BaH2TeO2F4 (100) (space group #31), 4.1 Å film; GGA-PBEsol; valence band maximum below the vacuum level: 6.84 eV
GeAsSe (space group C2/m), sheet, 3 layers; HSE06+D3; valence band maximum below the vacuum level: 5.23 eV
ZnNiLa2O6 (11-20) (space group #148), 8.2 Å film; HSE06 hybrid DFT; valence band maximum below the vacuum level: 7.03 eV
InCuSTe (010) (space group #9), 12.4 Å film; r2SCAN meta-GGA; valence band maximum below the vacuum level: 5.01 eV
Mg2C3 (100) (space group #58), 13.2 Å film; PBEsol+D3(BJ); valence band maximum below the vacuum level: 4.83 eV
Ga2TeS, two-dimensional structure; GGA-PBEsol; valence band maximum below the vacuum level: 5.50 eV
H2InPO5 (100) (space group #2), 10.4 Å film; r2SCAN meta-GGA; valence band maximum below the vacuum level: 6.99 eV
ScY3C2Se2 (11-20) (space group #156), 7.3 Å film; HISS; valence band maximum below the vacuum level: 4.17 eV